We ran HSE06 on gold in an interstitial position in 4H-carborundum (4H polytype, charge +2, spin 1/2, about Cs symmetry, nucleus: Au with 4 C at 2.04 to 2.38 Å and 1 Si at 2.31 Å, part of the defect, 2.1 Å from the atom with the most spin) (remark: transition-metal guests' couplings missed their lab check; rough, as it's sensitive to the k-mesh; the orbital term is left out, and may be large) and found that its A(¹⁹⁷Au) principal value (smallest in magnitude) is 18.8 MHz, its intermediate-magnitude principal value of the ¹⁹⁷Au hyperfine tensor is -44.3 MHz, its ¹⁹⁷Au principal hyperfine coupling constant of largest magnitude is -52.2 MHz and its core-polarisation part of the ¹⁹⁷Au Fermi-contact coupling is -10.6 MHz.